Simulation summary

r2SCAN+rVV10 predicts that a randomly mixed alloy of AlSbAs (89.1% As) (F-43m, No. 216) has a V/N of 23.4 Å³/atom.
r2SCAN predicts that a (0 1 0)-oriented surface of wurtzite-derived BeSiN2 (BeSiN2-terminated, with BeSiN2 beneath, from the bulk band edges) has an ionisation energy of 7.05 eV.
HSE06 predicts that a (1 1 1)-oriented surface of NbCa7Si2N9 (P21/m, No. 11) (N-terminated, with 5 Ca beneath, from the bulk band edges) has an electron affinity (EA) of 0.44 eV.
r2SCAN+U predicts that a (1 0 1)-oriented surface of Fe2Ba3O6 (I4/mmm, No. 139) (FeO-terminated, with O beneath, from the bulk band edges) has an electron affinity (EA) of 2.43 eV.
HSE06 gives a (0 1 0)-oriented surface of Ti5CaO11 (Pnma, No. 62) (O-terminated, with O and Ti2O beneath, from the bulk band edges) an electron affinity (EA) of 3.69 eV.
r2SCAN+rVV10 with HSE06 band edges predicts that the Ta vacancy (V_Ta) in TaCuRb2Se4 (Fddd, No. 70) (optimal growth conditions for forming the defect) (remark: further charges may be stable) has a midgap formation energy of 1.62 eV.
r2SCAN+rVV10 with HSE06 band edges gives the Ga self-interstitial (Ga_i) in Ga2CaSe4 (I422, No. 97) an emission FWHM at 300 K for electron capture in charge state +2 of 0.40 eV.
HSE06 predicts that Na at an interstitial site paired with a B dopant on a Si site (Na_i–B_Si) in α-quartz SiO2 (P3221, No. 154) has a binding energy of the complex for B_Si[0] + Na_i[+] → (B_Si–Na_i)[+] (energy cost of separating the pair) of 0.53 eV and a binding energy of the complex for B_Si[-] + Na_i[+] → (B_Si–Na_i)[0] (energy cost of separating the pair) of 1.38 eV.
r2SCAN predicts that a N dopant on an O site paired with a N dopant on an O site (N_O–N_O) in wurtzite ZnO has a metastable (+/2+) CTL above the VBM of 0.87 eV, a metastable (0/+) CTL above the VBM of 1.01 eV and a metastable acceptor ionization energy (-/0) of 0.40 eV.
r2SCAN+rVV10 gives Cd3AgBr8 (C2/m, No. 12) an energy of exfoliation of 13.2 meV/Å^2, an E_exfol/atom of 60 meV/atom, an IE (monolayer) of 6.97 eV and a single-layer electron affinity of 6.84 eV.
HSE06 predicts that a (0 0 1)-oriented surface of Au2BaP4 (Fddd, No. 70) (terminated by a half layer of Ba, with 2 P beneath, from the bulk band edges) has an electron affinity (EA) of 1.87 eV.
HSE06 gives the N self-interstitial (N_i) in BaSi7N10 (Pc, No. 7) a (3-/-) CTL above the VBM of 3.62 eV and a (3-/-) CTL below the CBM of 1.65 eV.